Calculated properties

Mg2Nb2S7 (C2/m); PBEsol; calculated electronic band gap 0.43 eV
LaO4Y (Cm); HSE06+BSE (remark: doubtful); ground-state direct-exciton binding energy 2.045 eV; energy of the lowest optically active exciton 3.815 eV; refractive index at 589 nm including excitonic effects 2.055
CoSi (Pnma); GFN1-xTB (tight binding) (remark: doubtful: it relaxed to a cell whose proportions differ from the given one's by over 8%); mean atomic volume 12.6 Å³/atom
SSe2Sn5Te2 (R3m); PBE0; calculated electronic band gap 0.73 eV
C3Nb5Ti (R3); SevenNet-0 (machine-learned potential) (remark: doubtful: the cell is unstable against strain in DFT); elastic tensor component C44 40.42 GPa; νH 0.357; longitudinal wave speed cL in a polycrystal 6.275 km s⁻¹; transverse acoustic velocity vT in polycrystalline form 2.961 km s⁻¹; θD from elastic constants 410.1 K
CN3NbTi3 (R3m); LDA; density of states N(E) averaged over approximately EF ± 0.2 eV 0.384 states/eV per atom
AuNi2Sn (P4/mmm); PET-OMat-S (machine-learned potential); mean atomic volume 14.8 Å³/atom
F2LaLuS2 (C2/m); r²SCAN; ⟨ε∞⟩ 5.310; mean long-wavelength refractive index 2.304